DFT results

Q: What does r2SCAN give for AlAu2Cu9 (space group P-3m1)?
A: The enthalpy of formation is -0.07 eV/atom.

Q: What does RPA@r²SCAN give for GaAl2BN4 (space group P3m1)?
A: The enthalpy of formation is -1.01 eV/atom.

Q: What does HSE06 give for WNi2Al (space group P63/mmc) (remark: doubtful: it includes the strain energy of another functional's geometry)?
A: The enthalpy of formation is -0.10 eV/atom.

Q: What does LDA give for Mg2PtAg (space group P4/mmm) (remark: doubtful: it includes the strain energy of another functional's geometry)?
A: The enthalpy of formation is -0.54 eV/atom.

Q: What does r2SCAN give for InTaO4 (space group F-43m)?
A: The enthalpy of formation is -2.33 eV/atom.

Q: What does LDA give for PbZn3SSe3 (space group Pmm2)?
A: The enthalpy of formation is -0.55 eV/atom.

Q: What does MACE-MPA-0 (machine-learned potential) give for YMnIr2Al (space group I-4m2) (remark: not the ground state)?
A: The enthalpy of formation is -0.64 eV/atom.

Q: What does PET-OMat-S (machine-learned potential) give for Ta3TiRh2 (space group P4mm)?
A: The enthalpy of formation is -0.36 eV/atom.